PET-OMat-S (machine-learned potential) predicts that a neutral Pd vacancy (next to 2 Co, 6 Ni and 4 Pd) in intermetallic Co2Pd3Ni3 in Cm, No. 8 (vs. pure elements, 24 atoms/cell) has an E_form of 1.52 eV.

AM05 predicts that a neutral O vacancy (site 1 of 2) in ordered Mg0.5Zn0.5O in Pmc2_1, No. 26 (vs. pure elements, 32 atoms/cell) (remark: doubtful: it includes the strain energy of another functional's geometry) has an E_form of 4.71 eV.

DFT-HSE06 predicts that a neutral Si vacancy (6-fold site) in scandium silicide Sc3Si5 in P31m, No. 157 (in the scandium-rich limit, using a cell of 24 atoms) (remark: doubtful: it includes the strain energy of another functional's geometry) has an E_form of -0.49 eV.

DFT-PBEsol gives neutral antisite Co on the Al sublattice (11-fold site) in intermetallic TiCoAl5 in P4/mmm, No. 123 (vs. pure elements, 28 atoms/cell) an E_form of 0.46 eV.

r2SCAN+SOC gives neutral antisite Sb on the Sc sublattice in strontium scandium antimonide SrScSb in I4/mmm, No. 139 (vs. pure elements, 30 atoms/cell) (remark: doubtful: it includes the strain energy of another functional's geometry) an E_form of -0.39 eV.

r2SCAN+D3(BJ)-ATM gives neutral Xe in an interstitial position in BaMg2As2O8 in R-3, No. 148 (vs. pure elements, 52 atoms/cell) an E_form of 6.33 eV.

DFT-PBEsol gives a neutral Ag-on-Cu antisite in AgCuGa in P-6m2 (36-atom cell, from the pure elements) an E_form of 0.06 eV.

r2SCAN+rVV10 gives a neutral Ni vacancy in Sc3Pd2Ni in P4/mmm (24-atom cell, from the pure elements) an E_form of 1.46 eV.

TM predicts that a neutral Co-on-Se antisite in Co3C2Se2O10 in C2/m (34-atom cell, from the pure elements) (remark: doubtful: it includes the strain energy of another functional's geometry) has an E_form of 1.45 eV.

DFT-HSE06 gives neutral antisite Ta on the Mo sublattice in intermetallic Ta7Mo in Pmmm, No. 47 (in the molybdenum-rich limit, using a cell of 32 atoms) (remark: doubtful: it includes the strain energy of another functional's geometry) an E_form of 0.54 eV.

PET-OMAD-S (machine-learned potential) predicts that neutral antisite Ti on the Cu sublattice in intermetallic TiPdCuIn in F-43m, No. 216 (vs. pure elements, 32 atoms/cell) has an E_form of 0.27 eV.

DFT (LDA) predicts that a neutral Si vacancy (next to 4 Ge, 1 Mo, 1 Si and 4 W) in ordered W0.5Mo0.5Ge0.5Si1.5 in P4/mmm, No. 123 (vs. pure elements, 48 atoms/cell) (remark: doubtful: it includes the strain energy of another functional's geometry) has an E_form of 2.28 eV.

DFT (LDA) gives neutral O in an interstitial position in intermetallic WCr4 in I4/m, No. 87 (in the tungsten-rich limit, using a cell of 25 atoms) (remark: doubtful: it includes the strain energy of another functional's geometry) an E_form of -1.99 eV.

DFT-r2SCAN predicts that a neutral S vacancy (site 1 of 3) in ordered GeS0.375Se0.5Te0.125 in Cm, No. 8 (vs. pure elements, 48 atoms/cell) (remark: doubtful: it includes the strain energy of another functional's geometry) has an E_form of 2.32 eV.

r2SCAN+SOC gives neutral antisite P on the Sb sublattice (next to 1 Al and 3 In) in ordered In0.5Al0.5P0.625Sb0.375 in Pm, No. 6 (vs. pure elements, 64 atoms/cell) (remark: doubtful: it includes the strain energy of another functional's geometry) an E_form of -0.65 eV.

DFT-r2SCAN predicts that neutral antisite Ti on the Co sublattice in intermetallic Ti2CoAl in I4/mmm, No. 139 (vs. pure elements, 32 atoms/cell) (remark: doubtful: the cells may be in different spin or electronic states, so their differences needn't come from the stated change) has an E_form of 1.46 eV.

DFT-r2SCAN gives a neutral O vacancy in KHO in P2_1/c, No. 14 (vs. pure elements, 24 atoms/cell) an E_form of 3.92 eV.

DFT-PBEsol gives a neutral Zn-on-Cd antisite (site 1 of 5) in Mg2Cd5ZnS8 in Cm (32-atom cell, from the pure elements) (remark: doubtful: it relaxed to a cell whose proportions differ from the given one's by over 8%) an E_form of -0.24 eV.

optB88-vdW gives neutral Cu in an interstitial position in ordered PtS1.5Se0.5 in P3m1, No. 156 (vs. pure elements, 36 atoms/cell) (remark: doubtful: it includes the strain energy of another functional's geometry) an E_form of 1.25 eV.

DFT-HSE06 predicts that a neutral Ca vacancy in intermetallic BaCaMg in I4mm, No. 107 (vs. pure elements, 27 atoms/cell) (remark: doubtful: it includes the strain energy of another functional's geometry) has an E_form of 1.08 eV.

GAM gives a neutral Cd vacancy (site 2 of 3) in cadmium zinc oxide Cd3Zn4O7 in R3m, No. 160 (vs. pure elements, 42 atoms/cell) (remark: doubtful: it includes the strain energy of another functional's geometry) an E_form of 4.24 eV.

DFT-HSE06 gives a neutral Zn vacancy in strontium zinc phosphide SrZn2P2 in P-3m1, No. 164 (vs. pure elements, 30 atoms/cell) (remark: doubtful: it includes the strain energy of another functional's geometry) an E_form of 3.27 eV.

DFT-HSE06 gives a neutral In vacancy (site 3 of 3) in intermetallic Au2In3Sn in P-4m2, No. 115 (vs. pure elements, 24 atoms/cell) (remark: doubtful: it includes the strain energy of another functional's geometry) an E_form of 0.85 eV.

DFT-r2SCAN predicts that a neutral Hf vacancy in HfZrCr4 in F-43m (24-atom cell, from the pure elements) has an E_form of 5.54 eV.